DFT-PBEsol run on CsRbSnI6 (space group F-43m) (remark: doubtful: the cell and its end members may not have kept one structure) finished: formation energy referenced to the Fm-3m phases of Cs2SnI6 and Rb2SnI6 = 0.192 meV/atom